Within r²SCAN, an O atom (bonded to 1 In, 1 Ga and 2 Zn; 3.67 Å from the defect) at interstitial H (charge -1; as a hydroxyl; nearest metals Zn at 2.3 Å, In at 2.5 Å, Zn at 2.6 Å, In at 2.8 Å and In at 2.8 Å) in amorphous In-Ga-Zn-O (In:Ga:Zn = 2:1:3) (remark: not checked against measurements; a learned potential made the glass; it may ionize in a larger cell; metals trap two of the electrons, and in HSE06 such forms are almost never as stable as charge +1; without the cell's charged background, about 0.2 eV higher per unit of positive charge; with the core hole its sign may differ) is found to have an initial-state O 1s core-level shift (CLS) from the mean O binding energy in the defect-free film of 0.22 eV and an O 1s binding energy shift in the initial-state approximation, relative to the same atom without the defect of 0.01 eV.

Within r²SCAN, an O atom (neighbours Zn at 1.99 Å (which has 4 O), In at 2.09 Å (6 O), In at 2.11 Å (5 O), In at 2.43 Å (6 O)) in amorphous indium-zinc oxide (1:2 In:Zn) (defect-free, melt-quenched sample 7) (remark: not checked against measurements; a learned potential made the glass) is found to have an initial-state O 1s core-level shift (CLS) from the mean O binding energy in the defect-free film of -0.23 eV.